First-principles data

Crystal; Space group; System; Theory; Result
LiYb2F5; I41/a; -; r2SCAN meta-GGA; "density 7.81 g/cm³; energy above competing phases 168 meV/atom; cohesive energy 4.88 eV/atom"
HgCdP4N8; #5; -; r2SCAN meta-GGA; "shear modulus 74 GPa; Young's modulus 193 GPa"
B1 strontium monotelluride; -; gap: own, wavelength: 450, thickness: 500; r2SCAN with independent particles and r2SCAN's gap, at 450 nm; "refractive index at 450 nm, if that lies below the direct gap 2.89; birefringence at 450 nm, if that lies below the direct gap 0.000"
Tl4GaCl5; #79; -; DFT (PBE); formation energy -1.0 eV per atom
K3VO4 (tripotassium orthovanadate); #11; -; G0W0 from r2SCAN; computed excess of the least direct gap over the band gap by G0W0, before the exciton 0.05 eV
ordered CdAs0.5P1.5; #7; -; HSE06 hybrid DFT; computed band gap 2.0 eV
La5Te4Br2; R-3m; -; vdW-DF3-opt2; "density 6.15 g/cm³; energy above competing phases 22 meV/atom; states at Fermi level 0.72 per eV per atom"
VMnSi; #129; -; DFT (PBE); net magnetic moment 0.0 μB per atom
La2NiBi4; P-4m2; -; r2SCAN+rVV10; "density 9.52 g/cm³; cohesive energy 4.12 eV/atom; states at Fermi level 0.51 per eV per atom"
Mg2Ru3TaO12; #109; -; r2SCAN meta-GGA; volume 11 Å³ per atom
TiFeSb; P4/nmm; -; r2SCAN+rVV10; formation energy -0.3 eV per atom
K2PdRuO6; Imma; -; r2SCAN meta-GGA; "largest atomic moment 0.94 μB; magnetisation 0.00 T; size of the spin polarisation at Fermi level 0.0 %; lead of parallel spins over the best other order -51 meV per magnetic atom"
NaCrSe2; #166; -; HSE06 hybrid DFT; computed band gap 1.4 eV
VO2; Pbcn; -; DFT (PBEsol); net magnetic moment 0.3 μB per atom
TaMoO4; C2/m; -; r2SCAN meta-GGA; computed least direct gap 0.69 eV
TiCoH3; #63; -; r2SCAN meta-GGA; "density 5.33 g/cm³; energy above competing phases 20 meV/atom; cohesive energy 3.59 eV/atom; states at Fermi level 0.30 per eV per atom"